Calculated properties

DFT-PBE gives Sc$_{2}$Zr$_{3}$Os$_{4}$Cl$_{2}$ (P$\bar{4}$m2) a density of 8.87 g cm⁻³, a formation energy ΔE$_{cp}$ relative to the most competing phases of 104 meV atom⁻¹, an atomisation energy per atom of 6.57 eV atom⁻¹ and a density of states at the Fermi energy of 0.42 per eV per atom.
r2SCAN+rVV10 predicts that Sr$_{2}$(HSO$_{4}$)$_{2}$(SO$_{4}$) (C2/c) has a density of 3.27 g cm⁻³, a formation energy ΔE$_{cp}$ relative to the most competing phases of 32 meV atom⁻¹ and an atomisation energy per atom of 4.73 eV atom⁻¹.
DFT-PBE gives RbZn2Sb2 (I4/mmm) a density of 5.12 g cm⁻³, a formation energy ΔE$_{cp}$ relative to the most competing phases of -5 meV atom⁻¹, an atomisation energy per atom of 1.93 eV atom⁻¹ and a density of states at the Fermi energy of 0.23 per eV per atom.
r2SCAN+D4 gives NO$_{3}$ (Cmme) a density of 1.71 g cm⁻³ and a formation energy ΔE$_{cp}$ relative to the most competing phases of 182 meV atom⁻¹.
r2SCAN+rVV10 predicts that KNaAu$_{2}$O$_{4}$ (Pmmm) has a density of 6.79 g cm⁻³, a formation energy ΔE$_{cp}$ relative to the most competing phases of 74 meV atom⁻¹ and an atomisation energy per atom of 3.49 eV atom⁻¹.
DFT-r2SCAN gives TlAgO$_{2}$F$_{2}$ (P$\bar{1}$) a density of 7.50 g cm⁻³, a formation energy ΔE$_{cp}$ relative to the most competing phases of 160 meV atom⁻¹ and an atomisation energy per atom of 3.00 eV atom⁻¹.
r2SCAN+rVV10 gives Cu$_{4}$NbS$_{4}$Cl (Ima2) a density of 4.54 g cm⁻³, a formation energy ΔE$_{cp}$ relative to the most competing phases of 34 meV atom⁻¹ and an atomisation energy per atom of 4.35 eV atom⁻¹.
DFT-r2SCAN gives KBS2O8 (P1) a density of 2.55 g cm⁻³ and an atomisation energy per atom of 4.69 eV atom⁻¹.